{"formula": "6H-SiC", "case": "relaxed from P63mc", "lab value": "a = 3.073, c = 15.118 Å (6H), density 3.22 g/cm³ (6H, ceramic, 298 K, hot-pressed SiC-N grade, minor sintering additives, about 0.6 wt% O)", "xc": "PBE", "lattice constant a [Å]": 3.095, "lattice constant c [Å]": 15.19, "density [g/cm³]": 3.172, "mean distance to the nearest neighbour [Å]": 1.895, "shortest distance from Si to another atom [Å]": 1.894}